pristine Co(0001), dicarbonyl(cyclopentadienyl)cobalt adsorbed, A = 0.84 nm² per cell
functional: r2SCAN+rVV10
shortest carbon–cobalt distance, from the molecule to the surface: 2.03 angstrom
closest-contact distance r_min from adsorbate Co to surface Co: 2.49 angstrom
shortest oxygen–cobalt distance, from the molecule to the surface: 2.12 angstrom
percentage elongation of the most stretched Co-C bond of the adsorbate: 9 %
net Bader charge of the adsorbed molecule: -1.04 e